Crystal & Method & Remark & Surface reaction energy ΔE, each adsorbate in its own cell [eV] \\
\hline
formation of MoO2(NH2)Br* and HBr* from MoO2(NH2)Br2* and H* on the (001) facet of β-Mo2N terminated by both molybdenum and nitrogen & rev-vdW-DF2 & this method puts whole depositions too far uphill & 0.85 \\